DFT results

Co3CuGa4 (110) surface [No. 229] / r²SCAN / r2SCAN molecular adsorption energy of H2: -0.31 eV
Sc4S4Br [I4/m], (110) surface / r²SCAN / r2SCAN molecular adsorption energy of H2: -0.24 eV